DFT results

A (110) film of MoIr (about 10 Å thick ({100} on the underlying cubic axes), with Cu for the outermost Ir) was studied in r2SCAN, where its electronic DOS in a window of about ±0.2 eV centered on the Fermi energy equals 0.822 states/eV per atom.

The (100) surface of Ta4Ga2N (Pbam) (3.6 Å film) was studied in HSE06, where its electronic DOS in a window of about ±0.2 eV centered on the Fermi energy equals 0.757 states/eV per atom.